With ωB97M-V//r2SCAN+rVV10, we obtain for the reaction N-H* + HfCl4 → N-HfCl3* + HCl at a full inhibitor layer of butyltrihydroxysilane (bound by Si(nBu)(OH)3 + NH2* → SiC4H11O3* + NH3; 3.4 per nm²) on NH2/NH-terminated amorphous Si3N4 (4.3 NH2/nm², 4.3 NH/nm²) (cell footprint 1.16 nm²) (remark: not checked against measurements; its edge-sharing tetrahedra may be unusually reactive; one patch of a glass that a learned potential made; the separated products may be too high; the slab has a lower form) a reaction energy including product desorption, relative to the separated reactants of 0.56 eV.
With optB86b-vdW, we obtain for a parallel bilayer of H-MoTe2 midway between AbA BcB and AbA CaC stacking (in-plane lattice strained -2% along both axes, site letters run upward, cations lowercase and anions uppercase) (remark: not checked against measurements; sensitive to the choice of valence shells) a total energy minus that of the AbA BcB stacking sequence of 19.71 meV per unit cell and an interlayer gap Δz between the interfacial atomic planes of 3.640 Å.
Calculations on the SiHN(CH3)2* → SiN(CH3)2* + H* step on the Si-terminated IrSi(011) slab (axes b < a < c) with harmonic transition-state theory on r2SCAN+rVV10//rev-vdW-DF2 (remark: the same calculation in rev-vdW-DF2 missed its lab check on barriers; the saddle has no imaginary mode on a rigid slab) yield a log10 k_fwd (s⁻¹) at 200 °C of 2.0, a log10 k_fwd (s⁻¹) at 300 °C of 4.1, a log10 k_fwd (s⁻¹) at 400 °C of 5.6 and a log₁₀(k_−1/s⁻¹), reverse step, per site with θ = 1 for each reacting adsorbate, T = 300 °C of 7.3.
Calculations on a carbon interstitial in monoclinic hafnium dioxide (M_tot = 1 μ_B at q = -3, M_tot = 0 μ_B at q = -4, metastable state at q = -4) with DFT (r2SCAN) (remark: one charge is never the lowest (negative U); the same atoms are lower as another defect) yield an offset ΔQ of the potential energy curve minima for charge states -3 and -4 of 7.57 amu^½ Å and a ΔR_max between charge states -3 and -4 of 0.44 Å.
Calculations on an In atom (bonded to 4 O and 1 H; to 5 O without the defect; 1.98 Å from the defect) at an O vacancy holding one H (charge +1; as H on metal; the missing O was bonded to 4 In; nearest metals In at 2.1 Å, In at 2.2 Å, In at 2.3 Å, Ga at 3.3 Å and In at 3.6 Å) in a-In-Ga-O (cation ratio In:Ga = 1:2) with HSE06 on r2SCAN geometries (remark: such values missed their lab check, which had only other elements; a learned potential made the glass) yield a QCC C_Q for In-115 of -393 MHz.
Calculations on Rh(211): cyclo[CH(O)CHCHCHCHCH]* → cyclo[CCHCH(O)CHCHCH]* + H* with RPBE//rev-vdW-DF2 (remark: not checked against measurements) yield a reaction energy relative to isolated adsorbed species, without coadsorbate interactions of 0.64 eV.
With DFT (PBEsol), we obtain for the (31-40)-oriented 180° domain wall in SiC with the wurtzite structure (IDB*, kink density 1 per 3.5 cells, wall displacement via kink migration, εxx = εyy = +4% with z along the polar axis) (remark: not checked against measurements) a DW energy of 419.2 mJ/m², a domain-wall motion barrier per unit wall area of 218.0 mJ/m² and a polarization change across the domain wall of 351.0 μC cm⁻².
Calculations on the etch step HF(g) → F (on 1 Ir) + H (on 1 O) (HF splitting its H-F bond, starting over Ir and O) on Ir(111), with a quarter layer of O in fcc hollows (2×2) (simulation cell with a 1.02 nm² cross-section parallel to the surface) with rev-vdW-DF2//r2SCAN+rVV10 (remark: not checked against measurements) yield an activation energy from the adsorbed state of 0.18 eV, a saddle-point energy relative to the separated reactants of -0.07 eV, a barrier height for the reverse reaction of 0.31 eV and an overall activation barrier (maximum energy increase from any state to a subsequent one) of 0.18 eV.
With LAK + Landauer transport, we obtain for 6.9 O atoms per nm² between two hcp Ru(10-10) crystals (stacking from bottom to top, close-packed rows parallel) (remark: the same calculation in r2SCAN missed its lab check on sharp joins of pure metals; an idealized interface) an ASR (area-specific resistance) of 0.715 fΩ m², a R̄ of 50.3 % and an area-normalised Landauer conductance, G/A of 0.7041 ×10¹⁵ S/m².
With CCSD(T)//ωB97X-D3(BJ), we obtain for the gas-phase dissociative electron attachment e⁻ + ZnMe(SH) → Zn(SH) + CH3⁻ (remark: not checked against measurements) a thermodynamic threshold (T = 0 K) of 3.17 eV.
With hybrid DFT (HSE06), we obtain for interstitial Ir in α-quartz SiO2 (P3221) (charge +1, spin 1, about C2 symmetry, nucleus: O with 2 Si at 1.62 to 1.64 Å, 2.58 Å from the atom with the most spin, mean of 2 alike) a ¹⁷O A-tensor eigenvalue of smallest magnitude of -24.7 MHz, an intermediate-magnitude principal value of the ¹⁷O hyperfine tensor of -24.7 MHz, a largest-magnitude principal value of the ¹⁷O hyperfine tensor of -35.7 MHz and a core correction A1c to the ¹⁷O Fermi-contact hyperfine coupling of 2.23 MHz.
Calculations on tricarbonyl(1,3-cyclohexadiene)ruthenium adsorbed on amorphous Ta2O5 with 4.7 OH per nm² (1.27 nm² cell, gas at 10 Pa) with transition-state theory on HSE06-D3(BJ)//r2SCAN+rVV10 (remark: not checked against measurements; one patch of a glass that a learned potential made; the slab has a lower form) yield a log10 θ_mol,eq (fractional, non-reactive) at 250 °C of -2.8.
With DFT (r2SCAN), we obtain for a single N-for-O substitution in a low-density model of amorphous InGaZnO4 at 5.53 g/cm³ (remark: a learned potential made the glass; not checked against measurements, and a related check on crystals missed; the sites that gave a value needn't be typical) a standard deviation over sites of the reaction energy for filling the O vacancy from ½N2 (charge 0 when empty, -1 when filled, Fermi level at the CBM) of 0.57 eV and a standard deviation over sites of the reaction energy for filling the O vacancy from ½N2 (charge +2 when empty, -1 when filled, Fermi level at the CBM) of 0.80 eV.
With hybrid DFT (HSE06), we obtain for hexagonal close-packed metallic lead (remark: not checked against measurements; the lattice has imaginary phonons at 295 K in one or more functionals) a ballistic-limit conductance per cross-sectional area, current crossing the (0001) plane of 0.897 ×10¹⁵ S/m², a ballistic-limit conductance per cross-sectional area, current crossing the (10-10) plane of 0.835 ×10¹⁵ S/m², a ballistic-limit conductance per cross-sectional area, current crossing the (11-20) plane of 0.808 ×10¹⁵ S/m², a ballistic-limit conductance per cross-sectional area, current crossing the (10-11) plane of 0.886 ×10¹⁵ S/m² and an average Sharvin conductance per unit area over all plane orientations of 0.876 ×10¹⁵ S/m².
Calculations on Y-substituted In2O3 (Ia-3, 6.25% of the In sublattice, dopant concentration 1.9×10²¹ cm⁻³) (neutral dopants periodically arranged on sites of symmetry 2 with 6-fold oxygen coordination, undoped lattice constants from r2SCAN, SOC omitted) with DFT (r2SCAN) (remark: not checked against measurements; another form is close in energy, and other methods may prefer it) yield a change in energy with doping of the lowest level arising from valence band edge splitting of -0.104 eV, a SW of the lowest VBM sublevel of 17 %, an energy shift upon doping of the second-lowest component of the split valence band maximum of -0.014 eV and a Bloch spectral weight of the second level of the split VBM in order of increasing energy of 76 %.
With RPBE//rev-vdW-DF2, we obtain for the reaction MoO(PhMe)* → MoO* + PhMe* on Mo(110) (remark: the saddle has no imaginary mode on a rigid slab) an activation energy from the adsorbed reactant of 0.82 eV.
With DFT (r2SCAN), we obtain for tetragonal (P42/nmc) ZrO2 with Se on 6.25% of the anion sites (no applied stress or strain, modeled with a Zr32O60Se4 cell) (remark: the same calculation in r2SCAN+rVV10 missed its lab check; the tetragonal cell is distorted, and is tetragonal only on average; the cell is held, and may deform if free; linear only in small fields) a ⟨ε^S⟩, static relative permittivity of 36.7, a lowest principal static κ at fixed strain of 21.7, a median principal value of the static relative permittivity tensor, constant strain of 38.6 and a largest principal static dielectric constant at fixed strain of 49.9.
Calculations on monoclinic (P21/c) ZrO2 with Ba on 6.25% of the cation sites and compensating vacancies on 3.12% of the O sites (clamped to the polar phase's (001) plane at 0% biaxial strain, in its own lowest orientation, one quasi-random Zr30Ba2O62 cell) with DFT-LDA (remark: not checked against measurements) yield a ⟨ε^S⟩, static relative permittivity of 19.9, a zero-frequency out-of-plane permittivity, strain-clamped, with the long axis along the film normal and an in-plane twofold axis of 16.9, a tr(ε∞)/3 of 5.28, a lowest principal static κ at fixed strain of 16.5, a median principal value of the static relative permittivity tensor, constant strain of 21.4 and a largest principal static dielectric constant at fixed strain of 21.7.
Calculations on the gas-phase reaction Ru(tmm)(CO)2 + Si(OH)3(Si(OH)3) → Ru(Si(OH)3)2(tmm)(CO)2 (second reactant: a molecular model of an oxygen vacancy, which is an Si-Si bond; surface modeled: silica; tmm: trimethylenemethane) with ωB97M-V//ωB97X-D3(BJ) (remark: not checked against measurements) yield an enthalpy of activation at 298 K (singlet pathway, from separated reactants) of -29.3 kJ/mol.
Calculations on HN(CH3)2/t-MoSi2(112) (Si-terminated) with detailed balance with unit sticking on RPBE//rev-vdW-DF2 (remark: the same calculation in rev-vdW-DF2 missed its lab check on binding energies) yield a log10(kd/s⁻¹) for desorption at 200 °C of 10.8, a log10(kd/s⁻¹) for desorption at 300 °C of 11.8 and a log10(kd/s⁻¹) for desorption at 400 °C of 12.5.
Calculations on the gas-phase dissociative ionization e⁻ + IrCp(C2H4) → Ir(C2H4)⁺ + Cp + 2 e⁻ with B2GP-PLYP-D3(BJ)//ωB97X-D3(BJ) (remark: not checked against measurements) yield a thermodynamic threshold (T = 0 K) of 11.70 eV.
Calculations on 2,2,6,6-tetramethyl-3,5-heptanedione (enol) adsorbed on bare TiN(100) (coverage 0.56 per nm², intact) with r2SCAN+rVV10 yield a deformation energy of the surface of 1.00 eV, a molecular deformation energy on adsorption of 2.99 eV, an interaction energy of adsorbate and substrate frozen in their adsorbed geometries of -6.36 eV and a nonlocal correlation contribution to the adsorption energy (dispersion) of -0.97 eV.
Calculations on the wet-etch step in which HBr in water breaks the Ga-O bond of the Ga2O3 cluster model Ga(OH)2(H2O)-OGa(OH)2(H2O) (pathway with the new ligand coordinating to the metal first, 3 additional explicit waters, preformed etchant complex at 1 mol/L) with LC-ωPBE-D3(BJ)/SMD//B3LYP-D4 (remark: this method missed its lab check; includes the metal's uptake of water; the metal may hold too few waters; forms with a further bridge, which can be much lower, were left out) yield a free energy of the pre-reaction complex with respect to the isolated reactants at 25 °C of -10.0 kJ/mol, a ΔG of the intermediate vs. separated reactants (bond intact, new ligand other than H2O on the metal, 25 °C) of -42.9 kJ/mol, a ΔG of TS2 vs. separated reactants (Ga–O cleavage, 25 °C) of -4.9 kJ/mol and a free energy of the product complex with respect to the isolated reactants at 25 °C of -33.3 kJ/mol.
With ωB97X-D3(BJ), we obtain for gaseous FeS2⁺ (quartet, rearranged, cation of: iron disulfide) a minimum Fe-S distance of 2.242 Å and a S-Fe-S bond angle of 52 °.
With r2SCAN on HSE06 geometries, we obtain for a silicon interstitial in diamond cubic silicon (Fd-3m) (charge +1, spin 1/2, about C3v symmetry, nucleus: Si with 5 Si at 2.35 to 2.52 Å, 2.52 Å from the atom with the most spin, mean of 3 alike) (remark: this charge is never the stable one; the isotropic part lacks core polarization) a ²⁹Si a_iso of -4.12 MHz and an anisotropic part b of the silicon-29 hyperfine interaction (where A∥ = a + 2b) of -0.76 MHz.
Calculations on NiO2 (nickel dioxide) (R-3m) with RPBE//rev-vdW-DF2 (remark: not checked against measurements) yield a formation free energy at 200 °C including harmonic vibrational contributions, with solid Ni and O2 gas at 1 bar as reference states of -0.217 eV per atom, a formation free energy at 300 °C including harmonic vibrational contributions, with solid Ni and O2 gas at 1 bar as reference states of -0.151 eV per atom and a formation free energy at 400 °C including harmonic vibrational contributions, with solid Ni and O2 gas at 1 bar as reference states of -0.086 eV per atom.
With DFT (r2SCAN), we obtain for a platinum dopant on a gallium site in cubic gallium(III) arsenide (total magnetic moment 1 μB for q = 0 and 0 μB for q = -1) (remark: the spin is unsure; a lower electronic state was found; from an extrapolated curve; such barriers missed their lab check, and real ones can be far lower) a height of the crossing point above the initial-state minimum in the configuration coordinate diagram, electron capture at q = 0 of 0.12 eV and a classical hole capture barrier at charge -1 from the configuration coordinate diagram of 0.32 eV.
Calculations on Y on Ga's site at the I2 stacking fault on (0001) in GaN (P63mc) (charge 0) with DFT (r2SCAN) yield a Q_Bader(Y), site nearest the fault plane of 1.98 e, a nearest-neighbor distance of Y on the site nearest the fault plane of 2.175 Å, a QTAIM charge of Y at a site remote from the fault of 2.00 e, a dNN(Y) far from the fault of 2.178 Å and a relaxation volume at a bulk-like site far from the fault plane of 11.5 Å^3.
Calculations on atomic H adsorbed on chlorinated rutile TiO2(110), with 2.6 terminal Cl and 2.6 bridging Cl per nm² (surface concentration 0.87E14 cm-2) with r2SCAN+rVV10 (remark: a self-trapped state could be lower; the gap nearly closes, so it's sensitive to the cell and method) yield a Bader charge on the adsorbate (net, positive for electron loss) of 0.63 e, a ΔE_vac on adsorption of -0.35 eV and an absolute Hirshfeld spin moment of the adsorbate of 0.00 Bohr magnetons.
With DFT-LDA, we obtain for Mn-doped polar orthorhombic ZrO2 (Pca2₁) with Mn on 9.38% of cation sites and charge-compensating vacancies on 4.69% of O sites (at zero stress, single quasirandom Zr29Mn3O61 supercell without domain walls, tensor axes: 1 long axis, 3 along P (P = 0 in fluorite)) (remark: not checked against measurements; a more distorted form of the stress-free polar phase is lower) a d33 piezoelectric coefficient of -1.7 pm/V, a d31 piezoelectric coefficient of 6.6 pm/V, a d32 piezoelectric coefficient of -3.9 pm/V, a d15 piezoelectric coefficient of 5.8 pm/V, a d24 piezoelectric coefficient of 19.7 pm/V and a clamped-film piezoelectric coefficient d33,f along c of -1.29 pm/V.
Calculations on an O atom (bonded to 2 In and 2 Zn; 2.82 Å from the defect) at an O vacancy (charge +2; the missing O was bonded to 1 In and 2 Ga; nearest metals Ga at 2.0 Å, In at 2.1 Å, Ga at 2.3 Å, Zn at 2.7 Å and In at 3.4 Å) in amorphous oxide with a metal composition of In:Ga:Zn = 3:1:1 with DFT (r2SCAN) (remark: such values missed their lab check; a learned potential made the glass; the sign means little, as η is near 1) yield a ¹⁷O quadrupole coupling C_Q (eQV_zz/h) of 3.08 MHz and an EFG asymmetry parameter η of 0.97.
With DFT (r2SCAN), we obtain for a free-standing 1.21 nm thick (110) film of NiAl (Pm-3m) (6 atomic layers, 300 K, current along [1-10]) (remark: not checked against measurements) a G_ball/W (ΔEF = -0.2 eV) of 15.7 G₀/nm, a G_ball/W (ΔEF = -0.1 eV) of 14.7 G₀/nm, a G_ball/W (ΔEF = +0.1 eV) of 13.8 G₀/nm and a G_ball/W (ΔEF = +0.2 eV) of 14.0 G₀/nm.